Relaxed structures from a DFT study of Rh(MeCp)(chd) adsorbed on Rh(111) precovered with 7.6 CO per nm²

They can include metastable forms and reference structures, such as a clean host or a free molecule. Learned potentials proposed many of the starting structures, and made any amorphous part.

A slab (C12O12Rh100), relaxed in rev-vdW-DF2 with the first 50 atoms held:
124
Lattice="13.4753 0 0 -6.7377 11.67 0 0 0 25" pbc="T T F"
Rh 0 1.556 6
Rh 2.695 1.556 6
Rh 5.39 1.556 6
Rh 8.085 1.556 6
Rh 10.78 1.556 6
Rh -1.347 3.89 6
Rh 1.348 3.89 6
Rh 4.043 3.89 6
Rh 6.738 3.89 6
Rh 9.433 3.89 6
Rh -2.695 6.224 6
Rh 0 6.224 6
Rh 2.695 6.224 6
Rh 5.39 6.224 6
Rh 8.085 6.224 6
Rh -4.043 8.558 6
Rh -1.347 8.558 6
Rh 1.348 8.558 6
Rh 4.043 8.558 6
Rh 6.738 8.558 6
Rh -5.39 10.892 6
Rh -2.695 10.892 6
Rh 0 10.892 6
Rh 2.695 10.892 6
Rh 5.39 10.892 6
Rh 1.348 0.778 8.2
Rh 4.043 0.778 8.2
Rh 6.738 0.778 8.2
Rh 9.433 0.778 8.2
Rh 12.128 0.778 8.2
Rh 0 3.112 8.2
Rh 2.695 3.112 8.2
Rh 5.39 3.112 8.2
Rh 8.085 3.112 8.2
Rh 10.78 3.112 8.2
Rh -1.347 5.446 8.2
Rh 1.348 5.446 8.2
Rh 4.043 5.446 8.2
Rh 6.738 5.446 8.2
Rh 9.433 5.446 8.2
Rh -2.695 7.78 8.2
Rh 0 7.78 8.2
Rh 2.695 7.78 8.2
Rh 5.39 7.78 8.2
Rh 8.085 7.78 8.2
Rh -4.043 10.114 8.2
Rh -1.347 10.114 8.2
Rh 1.348 10.114 8.2
Rh 4.043 10.114 8.2
Rh 6.738 10.114 8.2
Rh 5.383 4.668 10.347
Rh 1.342 7.003 10.347
Rh -0.001 -0.001 10.361
Rh 2.695 0.005 10.363
Rh 10.776 0.009 10.368
Rh 1.357 2.324 10.394
Rh 4.037 2.339 10.365
Rh 6.737 2.336 10.363
Rh 9.425 2.335 10.358
Rh 12.118 2.327 10.389
Rh -2.699 4.673 10.359
Rh -0.006 4.658 10.365
Rh 2.691 4.669 10.361
Rh 8.09 4.672 10.367
Rh -4.042 7.02 10.395
Rh -1.346 7.002 10.365
Rh 4.039 6.999 10.353
Rh 6.736 7.004 10.36
Rh -2.701 9.337 10.363
Rh -0.001 9.334 10.367
Rh 2.696 9.34 10.363
Rh 5.392 9.341 10.353
Rh 8.081 9.336 10.366
Rh -1.348 11.665 10.36
Rh 1.328 11.662 10.38
Rh -2.693 10.894 12.513
Rh -0.004 1.567 12.649
Rh 5.38 1.559 12.583
Rh 8.083 1.558 12.581
Rh -1.335 3.871 12.584
Rh 4.042 3.911 12.58
Rh 6.707 3.895 12.581
Rh 9.45 3.915 12.576
Rh 2.681 6.231 12.576
Rh 5.388 6.22 12.58
Rh -0.002 6.253 12.587
Rh 1.353 8.547 12.577
Rh -1.356 8.569 12.58
Rh 4.053 8.556 12.588
Rh 6.716 8.555 12.575
Rh -5.396 10.896 12.585
Rh 2.693 10.907 12.587
Rh 5.388 10.891 12.575
Rh 2.74 1.534 12.683
Rh 10.729 1.558 12.679
Rh 1.334 3.9 12.661
Rh -2.7 6.22 12.653
Rh 8.085 6.215 12.662
Rh -4.049 8.617 12.687
Rh -0.022 10.877 12.689
C 6.727 2.378 13.958
C 2.718 4.727 14.004
C -1.296 7.005 14.005
C 6.683 6.997 14.006
C 2.731 9.303 13.959
C 6.726 11.613 13.997
C -0.012 3.166 14.07
C 9.435 5.397 14.071
C 2.994 1.4 14.512
C 10.436 1.559 14.51
C -4.068 8.908 14.515
C -0.243 10.755 14.522
O 6.736 2.354 15.144
O 2.705 9.335 15.143
O -0.112 3.194 15.245
O 2.819 4.76 15.182
O 9.436 5.297 15.246
O -1.234 7.082 15.184
O 6.603 7.07 15.183
O 6.722 11.536 15.179
O 10.282 1.561 15.649
O 3.131 1.319 15.651
O -4.071 9.067 15.654
O -0.378 10.686 15.662

A slab (C12O12Rh100), relaxed in rev-vdW-DF2 with the first 50 atoms held:
124
Lattice="13.4753 0 0 -6.7377 11.67 0 0 0 25" pbc="T T F"
Rh 0 1.556 6
Rh 2.695 1.556 6
Rh 5.39 1.556 6
Rh 8.085 1.556 6
Rh 10.78 1.556 6
Rh -1.347 3.89 6
Rh 1.348 3.89 6
Rh 4.043 3.89 6
Rh 6.738 3.89 6
Rh 9.433 3.89 6
Rh -2.695 6.224 6
Rh 0 6.224 6
Rh 2.695 6.224 6
Rh 5.39 6.224 6
Rh 8.085 6.224 6
Rh -4.043 8.558 6
Rh -1.347 8.558 6
Rh 1.348 8.558 6
Rh 4.043 8.558 6
Rh 6.738 8.558 6
Rh -5.39 10.892 6
Rh -2.695 10.892 6
Rh 0 10.892 6
Rh 2.695 10.892 6
Rh 5.39 10.892 6
Rh 1.348 0.778 8.2
Rh 4.043 0.778 8.2
Rh 6.738 0.778 8.2
Rh 9.433 0.778 8.2
Rh 12.128 0.778 8.2
Rh 0 3.112 8.2
Rh 2.695 3.112 8.2
Rh 5.39 3.112 8.2
Rh 8.085 3.112 8.2
Rh 10.78 3.112 8.2
Rh -1.347 5.446 8.2
Rh 1.348 5.446 8.2
Rh 4.043 5.446 8.2
Rh 6.738 5.446 8.2
Rh 9.433 5.446 8.2
Rh -2.695 7.78 8.2
Rh 0 7.78 8.2
Rh 2.695 7.78 8.2
Rh 5.39 7.78 8.2
Rh 8.085 7.78 8.2
Rh -4.043 10.114 8.2
Rh -1.347 10.114 8.2
Rh 1.348 10.114 8.2
Rh 4.043 10.114 8.2
Rh 6.738 10.114 8.2
Rh 2.69 0.001 10.359
Rh 10.781 0.007 10.368
Rh -1.34 2.329 10.396
Rh 1.354 2.328 10.42
Rh 4.04 2.342 10.359
Rh 6.736 2.342 10.367
Rh 9.431 2.338 10.358
Rh -2.689 4.666 10.352
Rh 0.006 4.661 10.394
Rh 2.691 4.671 10.364
Rh 5.382 4.672 10.362
Rh 8.083 4.674 10.361
Rh -1.35 7 10.355
Rh 1.343 6.995 10.367
Rh 4.044 7.007 10.384
Rh 6.732 7.006 10.433
Rh 9.42 7.013 10.385
Rh -2.702 9.338 10.36
Rh -0.001 9.337 10.355
Rh 2.698 9.337 10.359
Rh 5.385 9.33 10.39
Rh 8.086 9.329 10.387
Rh -1.34 11.666 10.361
Rh 1.333 11.665 10.366
Rh 6.735 11.663 10.367
Rh -1.367 3.902 12.526
Rh 4.031 3.9 12.507
Rh 9.459 3.906 12.505
Rh -2.691 6.21 12.507
Rh 2.681 6.233 12.511
Rh -1.345 8.566 12.499
Rh 1.334 8.562 12.504
Rh -5.391 10.89 12.514
Rh -2.687 10.891 12.511
Rh 2.679 10.902 12.51
Rh 5.377 10.897 12.515
Rh 8.084 1.547 12.582
Rh 5.386 1.552 12.584
Rh 6.735 3.894 12.589
Rh -0.012 1.536 12.701
Rh 2.723 1.541 12.678
Rh 10.749 1.563 12.695
Rh 1.354 3.91 12.701
Rh -0.021 6.246 12.703
Rh 5.37 6.2 12.698
Rh 8.103 6.197 12.701
Rh -4.008 8.577 12.7
Rh 3.999 8.582 12.702
Rh 6.734 8.582 12.703
Rh -0.003 10.865 12.703
C 6.736 2.354 13.954
C 3.217 1.239 14.44
C -0.029 1.274 14.523
C 10.327 1.579 14.492
C 1.556 4.04 14.526
C 5.094 5.881 14.495
C 8.316 5.889 14.507
C -0.254 6.598 14.496
C -3.588 8.776 14.484
C 3.539 8.769 14.477
C 6.716 8.874 14.52
C -0.025 10.697 14.536
O 6.739 2.356 15.143
O 3.445 1.078 15.561
O 10.1 1.592 15.623
O 4.942 5.708 15.627
O 8.435 5.72 15.642
O -0.394 6.805 15.624
O -3.34 8.889 15.607
O 3.274 8.876 15.597
O -0.025 1.11 15.665
O 1.688 4.109 15.67
O 6.705 9.031 15.664
O -0.038 10.59 15.684

A slab (C12O12Rh100), relaxed in rev-vdW-DF2 with the first 50 atoms held:
124
Lattice="13.4753 0 0 -6.7377 11.67 0 0 0 25" pbc="T T F"
Rh 0 1.556 6
Rh 2.695 1.556 6
Rh 5.39 1.556 6
Rh 8.085 1.556 6
Rh 10.78 1.556 6
Rh -1.347 3.89 6
Rh 1.348 3.89 6
Rh 4.043 3.89 6
Rh 6.738 3.89 6
Rh 9.433 3.89 6
Rh -2.695 6.224 6
Rh 0 6.224 6
Rh 2.695 6.224 6
Rh 5.39 6.224 6
Rh 8.085 6.224 6
Rh -4.043 8.558 6
Rh -1.347 8.558 6
Rh 1.348 8.558 6
Rh 4.043 8.558 6
Rh 6.738 8.558 6
Rh -5.39 10.892 6
Rh -2.695 10.892 6
Rh 0 10.892 6
Rh 2.695 10.892 6
Rh 5.39 10.892 6
Rh 1.348 0.778 8.2
Rh 4.043 0.778 8.2
Rh 6.738 0.778 8.2
Rh 9.433 0.778 8.2
Rh 12.128 0.778 8.2
Rh 0 3.112 8.2
Rh 2.695 3.112 8.2
Rh 5.39 3.112 8.2
Rh 8.085 3.112 8.2
Rh 10.78 3.112 8.2
Rh -1.347 5.446 8.2
Rh 1.348 5.446 8.2
Rh 4.043 5.446 8.2
Rh 6.738 5.446 8.2
Rh 9.433 5.446 8.2
Rh -2.695 7.78 8.2
Rh 0 7.78 8.2
Rh 2.695 7.78 8.2
Rh 5.39 7.78 8.2
Rh 8.085 7.78 8.2
Rh -4.043 10.114 8.2
Rh -1.347 10.114 8.2
Rh 1.348 10.114 8.2
Rh 4.043 10.114 8.2
Rh 6.738 10.114 8.2
Rh 5.386 4.668 10.345
Rh 1.343 7.003 10.348
Rh 0 -0.001 10.363
Rh 2.699 0.005 10.361
Rh 10.777 0.009 10.369
Rh 1.34 2.335 10.363
Rh 4.039 2.334 10.362
Rh 6.739 2.337 10.364
Rh 9.421 2.333 10.36
Rh 12.115 2.329 10.388
Rh -0.008 4.66 10.366
Rh 2.693 4.668 10.362
Rh 8.086 4.669 10.371
Rh 10.774 4.674 10.358
Rh -4.043 7.021 10.398
Rh -1.347 7.004 10.366
Rh 4.039 6.998 10.352
Rh 6.736 7.003 10.36
Rh -2.699 9.332 10.362
Rh -0.003 9.333 10.367
Rh 2.697 9.34 10.361
Rh 5.393 9.342 10.354
Rh 8.083 9.334 10.362
Rh -1.346 11.665 10.377
Rh 1.329 11.663 10.381
Rh 0.009 1.567 12.649
Rh 2.718 1.55 12.572
Rh 8.077 1.559 12.581
Rh -1.334 3.871 12.581
Rh 4.041 3.924 12.585
Rh 6.701 3.883 12.582
Rh 9.45 3.913 12.577
Rh 2.677 6.229 12.574
Rh 5.388 6.219 12.58
Rh -0.002 6.252 12.588
Rh 1.36 8.543 12.578
Rh -1.352 8.574 12.58
Rh 4.06 8.553 12.583
Rh 6.718 8.556 12.575
Rh -5.406 10.892 12.589
Rh -2.697 10.901 12.587
Rh 2.7 10.906 12.588
Rh 5.389 10.894 12.575
Rh 5.376 1.564 12.659
Rh 10.731 1.559 12.679
Rh 1.34 3.89 12.659
Rh -2.7 6.219 12.654
Rh 8.086 6.214 12.663
Rh -4.048 8.618 12.671
Rh 0.003 10.863 12.688
C 3.977 0.836 14.037
C 6.741 2.387 14.008
C 2.722 4.695 14.009
C -1.3 6.992 14.005
C 6.686 6.993 14.005
C 2.752 9.292 13.958
C 6.759 11.629 14.004
C 0.018 3.145 14.073
C 9.428 5.393 14.071
C 10.457 1.563 14.513
C -4.047 8.914 14.504
C -0.105 10.705 14.53
O 2.735 9.322 15.142
O 3.892 0.758 15.212
O 6.851 2.412 15.185
O -0.104 3.19 15.244
O 2.815 4.754 15.185
O 9.432 5.293 15.246
O -1.237 7.083 15.182
O 6.603 7.07 15.181
O 6.73 11.543 15.182
O -4.042 9.068 15.642
O 10.309 1.568 15.652
O -0.171 10.616 15.673

A slab (C12O12Rh100), relaxed in rev-vdW-DF2 with the first 50 atoms held:
124
Lattice="13.4753 0 0 -6.7377 11.67 0 0 0 25" pbc="T T F"
Rh 0 1.556 6
Rh 2.695 1.556 6
Rh 5.39 1.556 6
Rh 8.085 1.556 6
Rh 10.78 1.556 6
Rh -1.347 3.89 6
Rh 1.348 3.89 6
Rh 4.043 3.89 6
Rh 6.738 3.89 6
Rh 9.433 3.89 6
Rh -2.695 6.224 6
Rh 0 6.224 6
Rh 2.695 6.224 6
Rh 5.39 6.224 6
Rh 8.085 6.224 6
Rh -4.043 8.558 6
Rh -1.347 8.558 6
Rh 1.348 8.558 6
Rh 4.043 8.558 6
Rh 6.738 8.558 6
Rh -5.39 10.892 6
Rh -2.695 10.892 6
Rh 0 10.892 6
Rh 2.695 10.892 6
Rh 5.39 10.892 6
Rh 1.348 0.778 8.2
Rh 4.043 0.778 8.2
Rh 6.738 0.778 8.2
Rh 9.433 0.778 8.2
Rh 12.128 0.778 8.2
Rh 0 3.112 8.2
Rh 2.695 3.112 8.2
Rh 5.39 3.112 8.2
Rh 8.085 3.112 8.2
Rh 10.78 3.112 8.2
Rh -1.347 5.446 8.2
Rh 1.348 5.446 8.2
Rh 4.043 5.446 8.2
Rh 6.738 5.446 8.2
Rh 9.433 5.446 8.2
Rh -2.695 7.78 8.2
Rh 0 7.78 8.2
Rh 2.695 7.78 8.2
Rh 5.39 7.78 8.2
Rh 8.085 7.78 8.2
Rh -4.043 10.114 8.2
Rh -1.347 10.114 8.2
Rh 1.348 10.114 8.2
Rh 4.043 10.114 8.2
Rh 6.738 10.114 8.2
Rh 10.769 4.673 10.35
Rh 2.687 0.005 10.368
Rh 5.389 0.001 10.358
Rh 1.349 2.334 10.386
Rh 4.036 2.332 10.36
Rh 6.735 2.336 10.36
Rh 9.436 2.333 10.359
Rh 12.121 2.331 10.392
Rh -0.005 4.677 10.389
Rh 2.702 4.673 10.355
Rh 5.399 4.662 10.382
Rh 8.075 4.671 10.372
Rh -4.05 7.015 10.395
Rh -1.356 6.997 10.397
Rh 1.345 7.005 10.358
Rh 4.038 7.003 10.363
Rh 6.74 7.008 10.363
Rh -5.388 9.333 10.365
Rh -2.695 9.33 10.362
Rh -0.008 9.34 10.371
Rh 2.695 9.336 10.364
Rh 5.385 9.341 10.363
Rh 1.34 11.66 10.367
Rh 4.055 11.665 10.396
Rh 6.736 11.663 10.354
Rh 8.077 1.549 12.507
Rh 5.387 1.568 12.502
Rh 9.434 3.891 12.508
Rh -1.346 8.575 12.521
Rh -5.387 10.908 12.511
Rh -2.696 10.896 12.506
Rh 0.008 1.557 12.59
Rh -1.358 3.886 12.594
Rh 1.339 3.883 12.592
Rh 4.038 3.885 12.588
Rh 2.696 6.2 12.581
Rh 5.375 6.224 12.648
Rh 8.077 6.216 12.581
Rh 1.331 8.563 12.581
Rh 4.038 8.576 12.584
Rh 6.725 8.562 12.585
Rh 2.674 10.912 12.58
Rh 2.725 1.545 12.7
Rh 10.741 1.557 12.704
Rh 6.76 3.845 12.705
Rh -2.704 6.208 12.677
Rh 0.019 6.257 12.684
Rh -4.026 8.597 12.698
Rh -0.031 10.913 12.704
Rh 5.422 10.9 12.676
C 2.699 9.314 13.949
C -0.006 3.114 13.984
C 3.987 5.453 14.027
C 6.725 7.028 13.995
C 2.879 1.465 14.535
C 10.437 1.65 14.521
C 6.862 3.65 14.535
C -2.938 5.896 14.485
C 0.273 6.471 14.503
C -3.992 8.952 14.508
C 5.749 10.785 14.494
C -0.19 11.026 14.535
O 2.685 9.343 15.137
O -0.016 3.112 15.171
O 3.917 5.391 15.206
O 6.832 7.064 15.176
O -3.066 5.724 15.618
O 0.405 6.588 15.641
O -3.969 9.161 15.642
O 5.927 10.728 15.631
O 2.977 1.41 15.681
O 10.255 1.704 15.658
O 6.927 3.533 15.679
O -0.287 11.098 15.681

A slab (C24H15O12Rh101), relaxed in rev-vdW-DF2 with the first 50 atoms held:
152
Lattice="13.4753 0 0 -6.7377 11.67 0 0 0 27.5" pbc="T T F"
Rh 0 1.556 6
Rh 2.695 1.556 6
Rh 5.39 1.556 6
Rh 8.085 1.556 6
Rh 10.78 1.556 6
Rh -1.347 3.89 6
Rh 1.348 3.89 6
Rh 4.043 3.89 6
Rh 6.738 3.89 6
Rh 9.433 3.89 6
Rh -2.695 6.224 6
Rh 0 6.224 6
Rh 2.695 6.224 6
Rh 5.39 6.224 6
Rh 8.085 6.224 6
Rh -4.043 8.558 6
Rh -1.347 8.558 6
Rh 1.348 8.558 6
Rh 4.043 8.558 6
Rh 6.738 8.558 6
Rh -5.39 10.892 6
Rh -2.695 10.892 6
Rh 0 10.892 6
Rh 2.695 10.892 6
Rh 5.39 10.892 6
Rh 1.348 0.778 8.2
Rh 4.043 0.778 8.2
Rh 6.738 0.778 8.2
Rh 9.433 0.778 8.2
Rh 12.128 0.778 8.2
Rh 0 3.112 8.2
Rh 2.695 3.112 8.2
Rh 5.39 3.112 8.2
Rh 8.085 3.112 8.2
Rh 10.78 3.112 8.2
Rh -1.347 5.446 8.2
Rh 1.348 5.446 8.2
Rh 4.043 5.446 8.2
Rh 6.738 5.446 8.2
Rh 9.433 5.446 8.2
Rh -2.695 7.78 8.2
Rh 0 7.78 8.2
Rh 2.695 7.78 8.2
Rh 5.39 7.78 8.2
Rh 8.085 7.78 8.2
Rh -4.043 10.114 8.2
Rh -1.347 10.114 8.2
Rh 1.348 10.114 8.2
Rh 4.043 10.114 8.2
Rh 6.738 10.114 8.2
Rh 5.389 4.669 10.348
Rh 2.694 0.001 10.367
Rh 5.389 0.012 10.361
Rh 8.083 0.001 10.37
Rh 13.458 -0.001 10.371
Rh -1.35 2.337 10.365
Rh 1.35 2.344 10.354
Rh 4.034 2.32 10.393
Rh 6.742 2.321 10.39
Rh 9.427 2.344 10.354
Rh 0 4.675 10.373
Rh 2.687 4.667 10.36
Rh 8.089 4.669 10.364
Rh 10.775 4.673 10.372
Rh -1.349 7.008 10.362
Rh 1.345 6.993 10.368
Rh 4.034 7.005 10.381
Rh 6.742 7.005 10.377
Rh 9.432 6.994 10.369
Rh -2.689 9.338 10.357
Rh -0.011 9.336 10.355
Rh 2.696 9.334 10.369
Rh 5.389 9.332 10.372
Rh 8.084 9.334 10.365
Rh 4.058 11.668 10.377
Rh 5.384 6.253 12.493
Rh -1.353 8.562 12.482
Rh -5.379 10.889 12.548
Rh -0.007 1.565 12.569
Rh 5.385 1.568 12.642
Rh 10.773 1.57 12.572
Rh 1.359 3.889 12.563
Rh 4.055 3.901 12.642
Rh 6.712 3.901 12.642
Rh 9.408 3.886 12.571
Rh 4.053 8.547 12.602
Rh 6.716 8.548 12.587
Rh -4.03 8.572 12.646
Rh 1.324 8.573 12.644
Rh 2.669 10.885 12.557
Rh 5.374 10.864 12.635
Rh 2.639 1.562 12.687
Rh 8.129 1.562 12.678
Rh -1.355 3.908 12.682
Rh -2.677 6.242 12.685
Rh -0.031 6.242 12.687
Rh 2.682 6.241 12.669
Rh 8.084 6.241 12.669
Rh -2.691 10.889 12.656
Rh -0.019 10.889 12.659
C 12.13 2.264 13.99
C 2.716 4.626 14.018
C 8.055 4.636 14.018
C -3.999 10.127 14.048
C 5.382 3.137 14.094
C -1.347 5.379 14.146
C -3.91 7.132 14.09
C 1.231 7.127 14.088
C 1.302 10.131 14.052
C -1.355 11.644 14.089
C 2.272 1.528 14.492
C 8.469 1.54 14.491
H 5.332 6.04 14.585
C 4.68 10.379 14.747
C 6.148 10.358 14.745
C 6.58 8.943 14.822
C 4.224 8.984 14.89
H 6.8 11.212 14.926
H 4.065 11.241 15.008
C 5.389 8.153 15.112
H 7.578 8.641 15.14
O 12.129 2.1 15.172
O 2.617 4.573 15.199
O 8.142 4.59 15.2
H 3.225 8.715 15.234
O -4.131 10.187 15.227
O 1.424 10.189 15.231
O 5.38 0.008 15.269
O 5.383 3.133 15.275
O -1.349 5.385 15.324
O -3.987 7.145 15.273
O 1.298 7.139 15.27
C 5.376 6.711 15.484
O 2.055 1.498 15.625
O 8.672 1.522 15.626
H 6.294 6.42 16.013
H 4.484 6.452 16.072
Rh 5.557 9.656 16.768
H 0.119 0.338 17.574
H -4.82 10.335 17.789
C 6.648 11.029 18.018
H 8.098 8.118 18.148
H 5.733 7.442 18.506
C 6.026 8.496 18.52
C -5.634 10.256 18.524
C 5.334 10.813 18.526
H 4.576 11.598 18.558
C 7.487 8.777 18.785
C 5.004 9.445 18.805
H 3.983 9.152 19.054
H -5.265 10.749 19.442
H 7.717 8.486 19.826

A slab (C24H15O12Rh101), relaxed in rev-vdW-DF2 with the first 50 atoms held:
152
Lattice="13.4753 0 0 -6.7377 11.67 0 0 0 27.5" pbc="T T F"
Rh 0 1.556 6
Rh 2.695 1.556 6
Rh 5.39 1.556 6
Rh 8.085 1.556 6
Rh 10.78 1.556 6
Rh -1.347 3.89 6
Rh 1.348 3.89 6
Rh 4.043 3.89 6
Rh 6.738 3.89 6
Rh 9.433 3.89 6
Rh -2.695 6.224 6
Rh 0 6.224 6
Rh 2.695 6.224 6
Rh 5.39 6.224 6
Rh 8.085 6.224 6
Rh -4.043 8.558 6
Rh -1.347 8.558 6
Rh 1.348 8.558 6
Rh 4.043 8.558 6
Rh 6.738 8.558 6
Rh -5.39 10.892 6
Rh -2.695 10.892 6
Rh 0 10.892 6
Rh 2.695 10.892 6
Rh 5.39 10.892 6
Rh 1.348 0.778 8.2
Rh 4.043 0.778 8.2
Rh 6.738 0.778 8.2
Rh 9.433 0.778 8.2
Rh 12.128 0.778 8.2
Rh 0 3.112 8.2
Rh 2.695 3.112 8.2
Rh 5.39 3.112 8.2
Rh 8.085 3.112 8.2
Rh 10.78 3.112 8.2
Rh -1.347 5.446 8.2
Rh 1.348 5.446 8.2
Rh 4.043 5.446 8.2
Rh 6.738 5.446 8.2
Rh 9.433 5.446 8.2
Rh -2.695 7.78 8.2
Rh 0 7.78 8.2
Rh 2.695 7.78 8.2
Rh 5.39 7.78 8.2
Rh 8.085 7.78 8.2
Rh -4.043 10.114 8.2
Rh -1.347 10.114 8.2
Rh 1.348 10.114 8.2
Rh 4.043 10.114 8.2
Rh 6.738 10.114 8.2
Rh 5.387 4.664 10.348
Rh 8.092 4.67 10.338
Rh 2.696 0.001 10.37
Rh 5.389 0.005 10.357
Rh 8.079 0.009 10.379
Rh -1.346 2.335 10.364
Rh 1.35 2.342 10.354
Rh 4.029 2.319 10.392
Rh 6.738 2.32 10.379
Rh 9.433 2.344 10.35
Rh -2.695 4.669 10.368
Rh -0.001 4.676 10.374
Rh 2.684 4.666 10.356
Rh -4.036 7.001 10.358
Rh -1.348 7.008 10.388
Rh 1.339 6.996 10.369
Rh 4.026 7.007 10.382
Rh 6.737 7.018 10.364
Rh -5.389 9.335 10.368
Rh -2.687 9.338 10.38
Rh -0.013 9.337 10.381
Rh 2.691 9.334 10.368
Rh 5.385 9.334 10.37
Rh 4.058 11.669 10.372
Rh 6.72 11.668 10.367
Rh 9.384 3.893 12.494
Rh 5.406 6.24 12.499
Rh -0.008 1.558 12.569
Rh 5.384 1.575 12.644
Rh 10.771 1.564 12.568
Rh 1.361 3.884 12.563
Rh 4.056 3.905 12.639
Rh 6.733 3.912 12.585
Rh 8.065 6.213 12.568
Rh 4.053 8.545 12.597
Rh 6.704 8.549 12.588
Rh -4.061 8.555 12.64
Rh 1.34 8.578 12.626
Rh -5.384 10.886 12.554
Rh -2.708 10.903 12.642
Rh -0.013 10.911 12.647
Rh 2.669 10.896 12.563
Rh 5.371 10.862 12.63
Rh 2.635 1.561 12.689
Rh 8.129 1.6 12.695
Rh -1.362 3.893 12.689
Rh -2.716 6.2 12.671
Rh -0.032 6.219 12.675
Rh 2.68 6.234 12.672
Rh -1.363 8.554 12.669
C 12.127 2.254 13.992
C 2.728 4.605 14.024
C 9.35 6.92 14.025
C -4.051 10.112 14.031
C 1.344 10.22 14.038
C 5.378 0.059 14.076
C 5.42 3.184 14.051
C -1.302 5.329 14.143
C 1.349 7.107 14.063
C 2.269 1.519 14.493
C 8.434 1.749 14.505
C -1.395 8.549 14.516
H 5.419 6.04 14.575
C 6.565 8.936 14.821
C 4.677 10.386 14.754
C 6.142 10.354 14.755
C 4.212 8.996 14.906
H 6.799 11.205 14.933
H 4.066 11.254 15.006
C 5.369 8.153 15.113
H 7.56 8.625 15.139
O 12.125 2.082 15.173
O 5.512 3.236 15.231
O 2.626 4.542 15.204
O 9.225 6.905 15.209
O 1.375 7.139 15.248
H 3.208 8.73 15.235
O -4.152 10.158 15.217
O 1.442 10.257 15.222
O 5.366 0.063 15.258
O -1.321 5.368 15.32
C 5.357 6.709 15.476
O 2.053 1.482 15.627
O 8.618 1.828 15.642
O -1.42 8.553 15.665
H 4.429 6.423 15.989
H 6.237 6.441 16.077
Rh 5.536 9.64 16.772
H 0.357 0.15 17.611
H -4.841 9.907 17.864
C 6.745 10.88 18.052
H 7.809 7.794 18.324
H 11.486 0.048 18.511
H 5.36 7.447 18.533
C 5.785 8.456 18.55
C 5.398 10.841 18.515
C -5.662 9.962 18.594
C 4.881 9.531 18.784
C 7.254 8.555 18.894
H 3.821 9.377 18.994
H -5.231 10.425 19.5
H 7.385 8.29 19.959
